Computed values

Within RPBE on r2SCAN geometries, amorphous Ni55W45 with one Ni atom replaced by In (site average) (remark: not checked against measurements; a learned potential made the glass; only 1 site gave a value; sites were chosen for an easy hop of the host's atom) is found to have a defect-pair binding energy with a neighbouring V_Ni (positive: attractive, negative: repulsive) of -0.37 eV.
amorphous Ni55W45 with one Ni atom replaced by Sn (site average) was studied in DFT-r2SCAN (remark: not checked against measurements; a learned potential made the glass; only 1 site gave a value; sites were chosen for an easy hop of the host's atom), where its defect-pair binding energy with a neighbouring V_Ni (positive: attractive, negative: repulsive) equals -0.33 eV.
Within PBEsol on r2SCAN geometries, amorphous Ni55W45 with one Ni atom replaced by Ag (site average) (remark: not checked against measurements; a learned potential made the glass; only 1 site gave a value; sites were chosen for an easy hop of the host's atom) is found to have a defect-pair binding energy with a neighbouring V_Ni (positive: attractive, negative: repulsive) of -0.26 eV.
amorphous Ni50Zr50 with one Ni atom replaced by B (site average) was studied in PBEsol on r2SCAN geometries (remark: not checked against measurements; a learned potential made the glass; only 2 sites gave a value; sites were chosen for an easy hop of the host's atom), where its defect-pair binding energy with a neighbouring V_Ni (positive: attractive, negative: repulsive) equals 0.12 eV and its migration energy for exchange with a neighbouring Ni vacancy equals 1.04 eV.